[rev-vdW-DF2] Al(N(CH3)2) adsorbed on Al-terminated θ-CuAl2(001): smallest bond length between Al of the adsorbate and Cu of the surface = 2.59 angstrom, shortest Al(adsorbate)–Al(surface) bond length = 2.66 angstrom, smallest bond length between N of the adsorbate and Al of the surface = 2.02 angstrom, Al–N bond distance in the adsorbate = 2.01 angstrom, C–N bond distance in the adsorbate = 1.48 angstrom
[HSE06 ΔSCF on r²SCAN+rVV10 geometries] amorphous Si3N4 with 4.3 NH2 and 4.3 NH per nm², C atom (bonded to 3 H and C) of intact adsorbed MeCHO, coverage 0.86 per nm² (remark: not checked against measurements; one small patch, and a learned potential made the glass; the surface is metastable, as it has a lower form; at best metastable, as a reacted form is lower): core-level C 1s binding-energy shift (relative to C bonded to 3 H and C in gaseous MeCHO) = -2.27 eV
[RPBE//rev-vdW-DF2] reaction cyclo[C(CF3)CHC(CF3)OSiO]* → SiOC(CF3)(CHC(CF3)(O))* on Ir(211): activation energy from the adsorbed reactant = 0.39 eV
[LC-ωPBE-D3(BJ)/SMD//B3LYP-D4] aqueous cleavage of the Si-C bond of Si(OH)3-C2H5 (a cluster model of a low-k film, as made or after a plasma) by HF, 3 additional explicit water molecules, 1 M etchant, associative mechanism (remark: this method missed its lab check): overall free-energy barrier ΔG‡ (25 °C, largest climb from the reactants or any earlier minimum) = 165.6 kJ/mol, per-bond log10 TST rate (rate in s⁻¹) for 1 M etchant at T = 25 °C = -16.2